DFT results

compound & system & theory & remark & lower limit of log10 of the uptake rate on TiC(100) over that on SiO2 (150 °C) & lower limit of log10 of the uptake rate on TiC(100) over that on SiO2 (250 °C) & lower limit of log10 of the uptake rate on TiC(100) over that on SiO2 (350 °C) & upper limit of log10 of the uptake rate on TiC(100) over that on SiO2 (150 °C) & upper limit of log10 of the uptake rate on TiC(100) over that on SiO2 (250 °C) & upper limit of log10 of the uptake rate on TiC(100) over that on SiO2 (350 °C) \\
\hline
bare TiC(100) versus amorphous SiO₂ with 4.1 OH per nm² & initial uptake of tricarbonyl(trimethylenemethane)ruthenium with no inhibitor, precursor partial pressure 10 Pa & transition-state theory on rev-vdW-DF2//r2SCAN+rVV10 (no better than guessing on published processes) & this method missed its lab check on sticking probabilities; first steps on ideal surfaces, not a film's selectivity; one patch of a glass that a learned potential made; the limits are for a further step that takes 1 s or no time; the reference surface relaxed to a lower form; the slab has a lower form; this approach missed its lab check on selectivity; uptake on TiC(100) may be too low & 6.3 & 4.5 & 2.3 & 8.7 & 9.5 & 9.8 \\